Calculated properties

When Si on Ga's site with added H near the interface of SiO2 on the polar faces of GaN (3.3 Å into the GaN from interface 1, the Ga face, (0001), of GaN against SiO2) is calculated with HSE06 (remark: one site in one model; its depth differs with its charge; this method missed its lab check), the isotropic Ga-69 hyperfine coupling of the atom with the most spin (charge state +1) is 3998.5 MHz.